First-principles data

At the r2SCAN on r2SCAN+rVV10 geometries level, a surface Ru atom (bonded to 9 Ru, and to O and C of the adsorbate; level with the adsorbate-free surface's top heavy atom; one of 2 alike) beside intact adsorbed Co(CO)3(NO) on pristine ruthenium (0001) substrate (θ = 0.99 nm⁻²) (remark: partly dissociated, with a bond stretched by over 18%) shows a Bader charge of Ru (ground state) of 0.14 e and a Bader charge of Ru (with the core hole, counting its charge) of -0.15 e.
According to r²SCAN, interstitially incorporated Ru in amorphous GeSe (total cell charge +3, mean over cells of the lowest-energy site) (remark: a learned potential made the glass; charge or spin leaves the guest in some cells) has a Bader charge of Ru of -0.01 e and a net spin moment of 1 μB.
According to r2SCAN on r2SCAN+rVV10 geometries, a Ru atom (bonded to 7 C, and to 3 Mo of the surface) of intact adsorbed (2,4-dimethylpentadienyl)(ethylcyclopentadienyl)ruthenium on pristine molybdenum (110) substrate (θ = 0.89 nm⁻²) (remark: partly dissociated, with a bond stretched by over 18%) has a Bader charge of Ru (ground state) of 0.03 e, a Bader charge of Ru (with the core hole, counting its charge) of -0.20 e and an adsorbate's gain of Bader electrons with the core hole (which overstates the charge transfer) of 1.02.
At the r²SCAN level, Ru on Al's site in OsAl [Pm-3m] shows a Bader charge of Ru of 0.23 e, a magnetic moment of Ru of 1.45 μB, a relaxation volume of 2.5 Å³, a shortest Ru-Os distance of 2.61 Å and a shortest Ru-Al distance of 3.00 Å.
At the r²SCAN level, Ru incorporated on the Ni sublattice (Ru<sub>Ni</sub>) in Ni<sub>2</sub>Al<sub>3</sub> [P-3m1, No. 164] shows a Bader charge of Ru of -4.14 e, a magnetic moment of Ru of 0 μB, a relaxation volume of 6.2 Å³, a shortest Ru-Al distance of 2.45 Å and a shortest Ru-Ni distance of 2.76 Å.